* amorphous HfO2 with 6.7 OH groups/nm², surface Hf atom (bonded to 6 O, and to N of the adsorbate; 3.2 Å below the adsorbate-free surface's top heavy atom) beside intact adsorbed SiH3(NMe2), at a coverage of 0.84/nm²: PBEsol ΔSCF on r²SCAN+rVV10 geometries (remark: its lab check passed, but had no case like this; one small patch, and a learned potential made the glass; less sure for a transition metal in a compound) hafnium 4f7/2 core-electron binding energy shift (ΔCEBE) from the same level in the substrate 0.21 eV